Calculations on InPd4RhSe in No. 123 (wavelength: 633, thickness: 10) with GGA-PBEsol yield a ⟨σ_abs⟩/V over the 700–1350 nm band for a small sphere in H₂O of 2.8 μm² per μm³ and a ⟨ε2^inter⟩ (λ = 800–2500 nm) of 62.4.
With r²SCAN+rVV10, we obtain for Au5Ga4Sb3 in No. 166 a ⟨σ_abs⟩/V over the 700–1350 nm band for a small sphere in H₂O of 2.0 μm² per μm³ and a ⟨σ_abs⟩/V over the 400–700 nm band for a small sphere in H₂O of 10.4 μm² per μm³.
Calculations on AuGa in No. 62 with r²SCAN yield a ⟨σ_abs⟩/V over the 700–1350 nm band for a small sphere in H₂O of 2.9 μm² per μm³ and a ⟨σ_abs⟩/V over the 400–700 nm band for a small sphere in H₂O of 9.2 μm² per μm³.
Calculations on PdPt2Si in No. 63 with r²SCAN yield a ⟨σ_abs⟩/V over the 700–1350 nm band for a small sphere in H₂O of 5.5 μm² per μm³ and a ⟨σ_abs⟩/V over the 400–700 nm band for a small sphere in H₂O of 18.4 μm² per μm³.
Calculations on Au3InSb2 in No. 189 with r²SCAN+rVV10 yield a ⟨σ_abs⟩/V over the 700–1350 nm band for a small sphere in H₂O of 3.0 μm² per μm³ and a ⟨σ_abs⟩/V over the 400–700 nm band for a small sphere in H₂O of 14.9 μm² per μm³.
With r²SCAN, we obtain for BaMgIn3 in I-4m2 a ⟨σ_abs⟩/V over the 700–1350 nm band for a small sphere in H₂O of 5.2 μm² per μm³ and a ⟨σ_abs⟩/V over the 400–700 nm band for a small sphere in H₂O of 13.5 μm² per μm³.
With r²SCAN, we obtain for NbNiP in No. 62 a ⟨σ_abs⟩/V over the 700–1350 nm band for a small sphere in H₂O of 5.0 μm² per μm³ and a ⟨σ_abs⟩/V over the 400–700 nm band for a small sphere in H₂O of 11.5 μm² per μm³.
Calculations on Al2PdRu in No. 225 with r²SCAN yield a ⟨σ_abs⟩/V over the 700–1350 nm band for a small sphere in H₂O of 6.9 μm² per μm³ and a ⟨σ_abs⟩/V over the 400–700 nm band for a small sphere in H₂O of 19.9 μm² per μm³.
Calculations on BaGa2Pt2 in No. 139 with r²SCAN yield a ⟨σ_abs⟩/V over the 700–1350 nm band for a small sphere in H₂O of 5.3 μm² per μm³ and a ⟨σ_abs⟩/V over the 400–700 nm band for a small sphere in H₂O of 22.7 μm² per μm³.
Calculations on CsRu2Sb2 in I4/mmm with r²SCAN yield a ⟨σ_abs⟩/V over the 700–1350 nm band for a small sphere in H₂O of 6.0 μm² per μm³ and a ⟨σ_abs⟩/V over the 400–700 nm band for a small sphere in H₂O of 17.2 μm² per μm³.
With r²SCAN, we obtain for BaPdPt3Rh in No. 187 a ⟨σ_abs⟩/V over the 700–1350 nm band for a small sphere in H₂O of 4.1 μm² per μm³ and a ⟨σ_abs⟩/V over the 400–700 nm band for a small sphere in H₂O of 15.6 μm² per μm³.
With r²SCAN, we obtain for Sb2SnTe in No. 166 a ⟨σ_abs⟩/V over the 700–1350 nm band for a small sphere in H₂O of 1.2 μm² per μm³ and a ⟨σ_abs⟩/V over the 400–700 nm band for a small sphere in H₂O of 5.8 μm² per μm³.
With r²SCAN, we obtain for h-zirconium ruthenium phosphide in No. 189 a ⟨σ_abs⟩/V over the 700–1350 nm band for a small sphere in H₂O of 4.3 μm² per μm³ and a ⟨σ_abs⟩/V over the 400–700 nm band for a small sphere in H₂O of 10.1 μm² per μm³.
With GGA-PBE, we obtain for Cu2LiSc in No. 225 (wavelength: 633, thickness: 10) a ⟨σ_abs⟩/V over the 700–1350 nm band for a small sphere in H₂O of 5.3 μm² per μm³ and a ⟨ε2^inter⟩ (λ = 800–2500 nm) of 19.2.
Calculations on zirconium silicon telluride (ZrSiTe) in No. 129 with r²SCAN+rVV10 yield a ⟨σ_abs⟩/V over the 700–1350 nm band for a small sphere in H₂O of 8.0 μm² per μm³ and a ⟨σ_abs⟩/V over the 400–700 nm band for a small sphere in H₂O of 10.3 μm² per μm³.
With r²SCAN, we obtain for MoNbS3 in No. 11 a ⟨σ_abs⟩/V over the 700–1350 nm band for a small sphere in H₂O of 6.7 μm² per μm³ and a ⟨σ_abs⟩/V over the 400–700 nm band for a small sphere in H₂O of 11.5 μm² per μm³.